Computed values

## Si: the Si(001) surface with 2 F and 1 Si added, structure 6e2942
PBEsol results
ΔE vs. initial structure: -2.91 eV

## HfO2: polar orthorhombic HfO2 with 3 Si and 1 H added, and 3 Hf removed, in charge state −1, structure e83c70
PBEsol results
ΔE vs. initial structure: -1.61 eV

## SiO2: α-quartz with 3 O added, in charge state −2, structure 138e6a
PBEsol results
ΔE vs. initial structure: -0.37 eV

## Al2O3: the α-Al2O3(0001) surface with 1 Cl, 1 F and 2 H added, and 1 O removed, structure f0c656
PBEsol results
ΔE vs. initial structure: -1.03 eV

## SiC: 4H-SiC with 2 N and 1 O added, and 1 C and 1 Si removed, in charge state −1, structure 45a6e5
PBEsol results
ΔE vs. initial structure: -0.30 eV